First-principles data

bare W(110), reaction Ru(acac)2(CO)2 → C12H13O6Ru* + H* (by C-H scission; Ru(acac)2(CO)2 = bis(acetylacetonato)dicarbonylruthenium), 1.48 nm² cell, gas at 10 Pa by transition-state theory on r2SCAN+rVV10 (remark: this method missed its lab check on sticking probabilities; a lower path may exist) => log kb (base 10, backward reaction, s⁻¹) at 250 °C 3.7, log10 of the reaction probability per impingement at T = 250 °C 0.0
TiN(100) (clean surface), reaction AcOH → OAc* + H* (by O-H scission, with the H going to the surface's N; AcOH = acetic acid), 1.16 nm² surface unit cell, gas-phase pressure of 10 Pa by transition-state theory on rev-vdW-DF2//r2SCAN+rVV10 (remark: this method missed its lab check on sticking probabilities; its electronic state is in doubt; the saddle may be that of another motion) => log kb (base 10, backward reaction, s⁻¹) at 250 °C 8.9, base-10 logarithm of the per-site forward rate in s⁻¹ at 250 °C, assuming no reverse reaction 4.5
Cu2O(100) surface bearing 5.6 bridging OH groups per nm², representing the native oxide of copper, reaction HfI4 → HfI3* + I* (with one of the surface's OH pulled off it and onto the Hf in the product's settled form), 1.43 nm² surface unit cell, gas-phase pressure of 10 Pa by transition-state theory on optB88-vdW//r2SCAN+rVV10 (remark: r2SCAN+rVV10 missed its lab check on sticking probabilities; a lower path may exist; the saddle covers only part of the step) => log kb (base 10, backward reaction, s⁻¹) at 250 °C 0.4, log10 of the reaction probability per impingement at T = 250 °C 0.0
bare ruthenium(0001), reaction RuO4 → RuO3* + O* at a full inhibitor layer of 1,3-dimethylimidazol-2-ylidene (bound by IMe → C5H7N2* + ½ H2; 3.8 per nm²), 1.57 nm² surface unit cell, gas-phase pressure of 10 Pa by transition-state theory on optB88-vdW//r2SCAN+rVV10 (remark: not checked against measurements; from a constrained structure, not a true saddle; its electronic state is in doubt; the inhibitors move aside, over an unknown barrier; the top may be a constrained point on the way into the layer; with estimated vibrations) => log kb (base 10, backward reaction, s⁻¹) at 250 °C 8.9, log10 of the reaction probability per impingement at T = 250 °C 0.0
bare copper(111), reaction Hf(NMe2)4 → C8H23HfN4* + H* (by C-H scission; Hf(NMe2)4 = tetrakis(dimethylamido)hafnium) at a full inhibitor layer of methanethiol (bound by MeSH → CH3S* + ½ H2; 6.1 per nm²), 1.48 nm² surface unit cell, gas-phase pressure of 10 Pa by transition-state theory on r2SCAN+rVV10 (remark: not checked against measurements; an unconfirmed saddle; other bonds change too; the inhibitors move aside, over an unknown barrier; with estimated vibrations) => log kb (base 10, backward reaction, s⁻¹) at 250 °C 3.3
a-HfO2 with a surface OH coverage of 6.7 per nm², reaction O-H* + Hf(NEtMe)4 → O-Hf(NEtMe)3* + HNEtMe (Hf(NEtMe)4 = tetrakis(ethylmethylamido)hafnium) at a full inhibitor layer of (dimethylamino)trimethylsilane (bound by SiMe3(NMe2) + H* → SiC3H9* + C2H7N; 2.5 per nm²), less one molecule per cell,, 1.19 nm² surface unit cell, gas-phase pressure of 10 Pa by transition-state theory on ωB97M-V//r2SCAN+rVV10 (remark: not checked against measurements; one patch of a glass that a learned potential made; the top may be a constrained point on the way into the layer; with estimated vibrations) => log kb (base 10, backward reaction, s⁻¹) at 250 °C 2.4, log10 of the reaction probability per impingement at T = 250 °C -4.4
bare molybdenum(110), reaction Ru(PhEt)(Et-chd) → C16H21Ru* + H* (by C-H scission; Ru(PhEt)(Et-chd) = (1-ethyl-1,4-cyclohexadiene)(ethylbenzene)ruthenium), 1.12 nm² surface unit cell, gas-phase pressure of 10 Pa by transition-state theory on r2SCAN+rVV10 (remark: this method missed its lab check on sticking probabilities; crowded by its periodic images) => log kb (base 10, backward reaction, s⁻¹) at 250 °C 5.7, log10 of the reaction probability per impingement at T = 250 °C 0.0
pristine C54-TiSi2(001), reaction MoCl5 → MoCl4* + Cl* at a full inhibitor layer of acetylacetone (enol) (bound by Hacac → C5H7O2* + H*; 2.6 per nm²), less one molecule per cell,, 1.57 nm² surface unit cell, gas-phase pressure of 10 Pa by transition-state theory on optB88-vdW//r2SCAN+rVV10 (remark: not checked against measurements; from a constrained structure, not a true saddle; other bonds change too; the inhibitors move aside, over an unknown barrier; the slab has a lower form; with estimated vibrations) => log kb (base 10, backward reaction, s⁻¹) at 400 °C 6.6
a-Al2O3 with a surface OH coverage of 7.2 per nm², reaction O-H* + SiH3Me → O-SiH2Me* + H2 (SiH3Me = methylsilane), 1.11 nm² surface unit cell, gas-phase pressure of 10 Pa by transition-state theory on ωB97M-V//r2SCAN+rVV10 (remark: r2SCAN+rVV10 missed its lab check on sticking probabilities; a higher saddle may lie on the way; one patch of a glass that a learned potential made; other bonds change too; the slab has a lower form) => log kb (base 10, backward reaction, s⁻¹) at 250 °C -1.9, log10 of the reaction probability per impingement at T = 250 °C -9.0
amorphous Si3N4 with 4.3 NH2 and 4.3 NH per nm², reaction N-H* + Hf(OiPr)4 → N-Hf(OiPr)3* + iPrOH (Hf(OiPr)4 = tetraisopropoxohafnium) at a full inhibitor layer of acetic acid (bound by AcOH + NH2* → C2H3O2* + NH3; 4.3 per nm²), 1.16 nm² cell, gas at 10 Pa by transition-state theory on HSE06-D3(BJ)//r2SCAN+rVV10 (remark: not checked against measurements; its edge-sharing tetrahedra may be unusually reactive; one patch of a glass that a learned potential made; the slab has a lower form; with estimated vibrations) => log kb (base 10, backward reaction, s⁻¹) at 250 °C 8.6, log10 of the reaction probability per impingement at T = 250 °C -18.7
amorphous SiO2 with a methylated surface, used as a model of SiOCH, having 2.8 Si-CH3 and 1.4 OH per square nanometer, reaction O-H* + Ru(acac)3 → O-Ru(acac)2* + Hacac (Ru(acac)3 = tris(acetylacetonato)ruthenium) at a full inhibitor layer of (dimethylamino)trimethylsilane (bound by SiMe3(NMe2) + H* → SiC3H9* + C2H7N; 0.7 per nm²), 1.45 nm² surface unit cell, gas-phase pressure of 10 Pa by transition-state theory on rev-vdW-DF2//r2SCAN+rVV10 (remark: not checked against measurements; an unconfirmed saddle; one patch of a glass that a learned potential made; the slab may have a lower form; with estimated vibrations) => log kb (base 10, backward reaction, s⁻¹) at 250 °C 12.4, log10 of the reaction probability per impingement at T = 250 °C -17.4